DFT results

At the one-shot HSE06 on r2SCAN+rVV10 orbitals and geometries level, an unsupported 10-cation-layer (101) slab cleaved from ferroelectric o-HfO2 (Pca21) (bare slab, polar direction along c) (remark: this method missed its lab check; it may have no barrier to the lower form; only metastable; the k-mesh can miss a band edge) shows an ionisation energy (from the bulk band edge, polarization's positive face) of 5.66 eV and an ionisation energy (from the bulk band edge, polarization's negative face) of 9.22 eV.

According to r2SCAN+rVV10, an unsupported 5-cation-layer (111) slab cleaved from ferroelectric o-Hf0.5Zr0.5O2 (Pca21) (polar along c, Hf and Zr ordered in alternate layers, positive face with 4 adsorbed H2O minus 1 H⁺, negative face with 4 adsorbed H2O plus 1 H⁺, all per 45 Å²) (remark: not checked against measurements; some molecules are loosely bound and turn easily; sensitive to the arrangement of H; the k-mesh can miss a band edge) has an ionisation energy (polarization's positive face) of 6.00 eV, an ionisation energy (polarization's negative face) of 5.32 eV, an electron affinity (polarization's positive face) of 1.38 eV, an electron affinity (polarization's negative face) of 0.70 eV and a calculated band gap (counting any surface states) of 4.6 eV.

At the r2SCAN+rVV10 level, a vacuum-separated ZrO2 (010) slab containing 4 cation layers and constructed from the monoclinic structure (space group P21/c) (zero adsorbate coverage) (remark: not checked against measurements; the film left that phase as it relaxed, and what it became depends on the search; the k-mesh can miss a band edge) shows an ionisation energy (mean of both faces) of 8.30 eV, an electron affinity (mean of both faces) of 4.05 eV and a calculated band gap (counting any surface states) of 4.2 eV.

At the one-shot HSE06 on r2SCAN+rVV10 orbitals and geometries level, a free-standing TiO2(100) thin film (rutile, P42/mnm, 6 cation layers) (under +2% biaxial strain, clean surfaces) (remark: this method missed its lab check; the k-mesh can miss a band edge) shows an ionisation energy (from the bulk band edge, mean of both faces) of 8.30 eV.

According to one-shot HSE06 on r2SCAN+rVV10 orbitals and geometries, a (10-10)-cut slab of B4 (wurtzite, P63mc) ZnO with 6 cationic layers and vacuum on both sides (2×1 cell, with 1 × (3 O replaced by 2 N) on each face per 34 Å² cell) (remark: this method missed its lab check; the k-mesh can miss a band edge) has an ionisation energy (from the bulk band edge, mean of both faces) of 6.74 eV.